- α-MoSi2(001) [#139], 15.7 Å film: PBE (remark: doubtful) density of states within about 0.2 eV of the Fermi level 0.264 states/eV per atom
- hexagonal ScZn3(0001) [#194], 6.6 Å film: PBE (remark: doubtful) density of states within about 0.2 eV of the Fermi level 0.400 states/eV per atom
- orthorhombic WTe2 [#31], 2D form, 3 layers: PBE+rVV10L density of states within about 0.2 eV of the Fermi level 0.213 states/eV per atom
- Ru2Co3Si5 [P4/mmm], (110) surface, 6.1 Å film: PBE (remark: doubtful) density of states within about 0.2 eV of the Fermi level 0.439 states/eV per atom
- orthorhombic TiCuAl4 [#38]: AM05 density of states within about 0.2 eV of the Fermi level 0.340 states/eV per atom
- Sc2YN3 [P-3m1], (10-10) surface, 8.5 Å film: PBEsol density of states within about 0.2 eV of the Fermi level 0.359 states/eV per atom
- NaMoSO [R3m]: PBEsol density of states within about 0.2 eV of the Fermi level 0.397 states/eV per atom, mean Fermi velocity 4.482 10⁵ m/s
- NiCu6, thin (001)-oriented layer, about 8 Å thick ({311} on the underlying cubic axes): WC density of states within about 0.2 eV of the Fermi level 0.436 states/eV per atom
- Ti2WSi6 [C2/m], (001) surface, 9.1 Å film: PBEsol density of states within about 0.2 eV of the Fermi level 0.557 states/eV per atom
- B27 TiSi: PW91 density of states within about 0.2 eV of the Fermi level 0.312 states/eV per atom
- orthorhombic Ag2CuSb(100) [#31], 9.2 Å film: PBE+D3(BJ) density of states within about 0.2 eV of the Fermi level 0.186 states/eV per atom
- monoclinic CoPdSi2(001) [#4], 4.6 Å film: LDA density of states within about 0.2 eV of the Fermi level 0.511 states/eV per atom
- tetragonal HfZrN2(110) [#123], 11.3 Å film: PW91 density of states within about 0.2 eV of the Fermi level 0.320 states/eV per atom
- orthorhombic TaW3Mo(010) [#42], 6.7 Å film: PBEsol density of states within about 0.2 eV of the Fermi level 0.864 states/eV per atom
- BiTaS2Se2 [Cm], sheet, 1 layer: LDA density of states within about 0.2 eV of the Fermi level 0.262 states/eV per atom
- WGeSi [I4mm], (100) surface, 6.5 Å film: PBE density of states within about 0.2 eV of the Fermi level 0.722 states/eV per atom